{"compound": "Fe6 Si1 Sn1", "space_group": "P4/mmm, tetragonal", "system": "Al-for-Fe substitution (8-fold site), 1 in 24", "method": "DFT-PBEsol", "substitution energy [eV]": -0.17}
{"compound": "In1 Mg3 Zn2", "space_group": "P4/mmm, tetragonal", "method": "DFT-r2SCAN", "energy of formation [eV per atom]": -0.08}
{"compound": "Co2 Ge4 La3", "space_group": "C2/m, monoclinic", "system": "Bi-for-Ge substitution (3-fold site), 1 in 12", "method": "BEEF-vdW", "density of states within about 0.4 eV of the Fermi level [states/eV per atom]": 0.740}
{"compound": "Ga3NPAs", "space_group": "P3m1", "system": "neutral H interstitial, 48-atom cell, from the pure elements", "method": "MACE-MPA-0 (machine-learned potential)", "defect formation energy [eV]": -0.79}
{"compound": "Ba1 Ga1 In1 Pd1 (11-20) surface", "space_group": "R3m, rhombohedral", "system": "4.5 Å film", "method": "DFT-PBEsol", "surface energy [J/m²]": 0.76}
{"compound": "La1 Sc5 Zn4", "system": "(101) thin film, about 10 Å thick (on the ordered crystal's own axes), with Hf for the outermost Sc", "method": "vdW-DF2", "density of states within about 0.2 eV of the Fermi level [states/eV per atom]": 1.423}
{"compound": "Te4 Zr5", "space_group": "I4/m, tetragonal", "system": "vanadium-for-Zr substitution (12-fold site), 1 in 15", "method": "DFT-PBEsol", "substitution energy [eV]": 1.19}
{"compound": "Al3 V2 (001) surface", "space_group": "P4132, cubic", "system": "6.6 Å film", "method": "DFT-r2SCAN", "work function [eV]": 4.25}
{"compound": "Al1 Au1 Nb1", "space_group": "P-6m2, hexagonal", "method": "DFT-HSE06", "remark": "doubtful: it includes the strain energy of another functional's geometry", "energy of formation [eV per atom]": -0.29}
{"compound": "Ni1 Pd1 Te1 (010) surface", "space_group": "Pnma, orthorhombic", "system": "3.7 Å film", "method": "DFT (LDA)", "electron affinity [eV]": 4.58}
{"compound": "Fe1 Sb1 Te1 (001) surface", "space_group": "P21/c, monoclinic", "system": "17.6 Å film", "method": "DFT-PBEsol", "ionization potential [eV]": 4.67}
{"compound": "O8 Re2 Zn1", "space_group": "P-3m1, trigonal", "system": "isolated sheet, 1 layer", "method": "SevenNet-l3i5+D3(BJ) (machine-learned potential)", "cleavage energy [J/m²]": 0.41}